## wurtzite GaN, complex formed by Fe replacing Ga and the N vacancy, net spin moment: 4 μB for charge +2, 5 μB for charge +1
DD-r2SCAN results
remark: such barriers missed their lab check, and real ones can be far lower
classical capture barrier from the configuration-coordinate curves (electron capture at charge +2): 0.78 eV
Marcus capture barrier (electron capture at charge +2): 0.82 eV
Marcus capture barrier (hole capture at charge +1): 0.00 eV

## zinc-blende GaAs in F-43m, interstitial Ti, net spin 2 μB at charge +2 and 3 μB at charge +1
r²SCAN results
remark: such barriers missed their lab check, and real ones can be far lower
classical capture barrier from the configuration-coordinate curves (electron capture at charge +2): 0.71 eV
Marcus capture barrier (electron capture at charge +2): 0.69 eV
Marcus capture barrier (hole capture at charge +1): 0.10 eV

## ordered Hf₀.₅Zr₀.₅O₂ in Pc, Sr replacing Hf, net spin moment: 1 μB for charge -1, 0 μB for charge -2
r²SCAN results
remark: one charge is never the lowest (negative U); the host also self-traps holes; from an extrapolated curve; such barriers missed their lab check, and real ones can be far lower
classical capture barrier from the configuration-coordinate curves (hole capture at charge -2): 0.09 eV
Marcus capture barrier (hole capture at charge -2): 0.13 eV

## monoclinic HfO₂, complex formed by N replacing O and the O vacancy, 4-fold Hf-coordinated O site (mean distance 2.20 Å) and 3-fold Hf-coordinated O site (mean distance 2.08 Å), total magnetic moment 0 μB for q = +1 and 1 μB for q = 0
HSE06 results
remark: the host also self-traps holes; such barriers missed their lab check, and real ones can be far lower
classical capture barrier from the configuration-coordinate curves (hole capture at charge 0): 1.97 eV
Marcus capture barrier (hole capture at charge 0): 1.77 eV

## beta-Si₃N₄, complex formed by B replacing Si and a Si-on-N antisite defect, N site surrounded by 3 Si atoms averaging 1.73 Å away, m_tot(q = 0) = 0 μB, m_tot(q = -1) = 1 μB
DD-r2SCAN results
remark: the same atoms are lower as another defect; one charge is never the lowest (negative U); from an extrapolated curve; such barriers missed their lab check, and real ones can be far lower
classical capture barrier from the configuration-coordinate curves (electron capture at charge 0): 0.12 eV

## rutile GeO₂ in P4₂/mnm, N replacing O, M_tot = 0 μ_B at q = +5, M_tot = 1 μ_B at q = +4, metastable state at q = +5
HISS results
remark: it has rearranged away from the named sites; the same atoms are lower as another defect; an unsure charge correction; from an extrapolated curve; such barriers missed their lab check, and real ones can be far lower
classical capture barrier from the configuration-coordinate curves (electron capture at charge +5): 1.20 eV

## cubic Y₂O₃ in Ia-3, Y vacancy, yttrium site having 6 oxygen neighbours, mean distance 2.28 Å, excess of spin-up over spin-down worth 0 μB at charge -1 and 1 μB at charge -2, charge -2 relaxed to a metastable form
DD-r2SCAN results
remark: one charge is never the lowest (negative U); a lower electronic state was found; the carrier changes its orbital on the way; one vibration describes it poorly; the host also self-traps holes; such barriers missed their lab check, and real ones can be far lower
classical capture barrier from the configuration-coordinate curves (hole capture at charge -2): 0.30 eV
Marcus capture barrier (hole capture at charge -2): 0.15 eV

## monoclinic Ga₂O₃, Au replacing Ga, Ga site surrounded by 6 O atoms averaging 2.00 Å away, m_tot(q = 0) = 0 μB, m_tot(q = -1) = 1 μB
DD-r2SCAN results
remark: the host also self-traps holes; from an extrapolated curve; such barriers missed their lab check, and real ones can be far lower
classical capture barrier from the configuration-coordinate curves (hole capture at charge -1): 1.36 eV

## rutile SnO₂ in P4₂/mnm, Zn replacing Sn, net spin moment: 2 μB for charge 0, 1 μB for charge -1
DD-r2SCAN results
remark: the same atoms are lower as another defect; the carrier changes its orbital on the way; such barriers missed their lab check, and real ones can be far lower
classical capture barrier from the configuration-coordinate curves (electron capture at charge 0): 0.16 eV
Marcus capture barrier (electron capture at charge 0): 0.19 eV
Marcus capture barrier (hole capture at charge -1): 0.03 eV

## diamond cubic Si, complex formed by substitutional Au and substitutional Ga, net spin moment: 1 μB for charge -1, 0 μB for charge -2
HISS results
remark: such barriers missed their lab check, and real ones can be far lower
classical capture barrier from the configuration-coordinate curves (electron capture at charge -1): 0.00 eV
Marcus capture barrier (electron capture at charge -1): 0.00 eV
Marcus capture barrier (hole capture at charge -2): 2.17 eV

## anatase TiO2 in I41/amd, N on O's site, net spin 2 μB at charge +3 and 1 μB at charge +2, in a metastable form at charge +3
HSE06 results
remark: one charge is never the lowest (negative U); one vibration describes it poorly; such barriers missed their lab check, and real ones can be far lower
classical capture barrier from the configuration-coordinate curves (electron capture at charge +3): 0.20 eV
Marcus capture barrier (electron capture at charge +3): 0.10 eV

## low quartz (SiO₂), oxygen divacancy, M_tot = 0 μ_B at q = 0, M_tot = 1 μ_B at q = -1, metastable state at q = 0
r²SCAN results
remark: such barriers missed their lab check, and real ones can be far lower
classical capture barrier from the configuration-coordinate curves (electron capture at charge 0): 0.07 eV

## baddeleyite (ZrO₂), Mg replacing Zr, net spin moment: 1 μB for charge -1, 0 μB for charge -2
DD-r2SCAN results
remark: one charge is never the lowest (negative U); the host also self-traps holes; from an extrapolated curve; such barriers missed their lab check, and real ones can be far lower
classical capture barrier from the configuration-coordinate curves (hole capture at charge -2): 0.01 eV
Marcus capture barrier (hole capture at charge -2): 0.00 eV

## 3C-SiC in F-43m, Ga replacing Si, net spin moment: 1 μB for charge 0, 0 μB for charge -1
DD-r2SCAN results
remark: from an extrapolated curve; such barriers missed their lab check, and real ones can be far lower
classical capture barrier from the configuration-coordinate curves (hole capture at charge -1): 0.04 eV
Marcus capture barrier (hole capture at charge -1): 0.01 eV

## Ga1 In1 O4 Zn1 in P2/m, complex formed by Al replacing Zn and the In vacancy, cation-ordered model, 6-fold O-coordinated In site, mean neighbour distance 2.19 Å, spin moment 1 μB at charge -1 and 0 μB at charge -2
r²SCAN results
remark: such barriers missed their lab check, and real ones can be far lower
classical capture barrier from the configuration-coordinate curves (electron capture at charge -1): 0.16 eV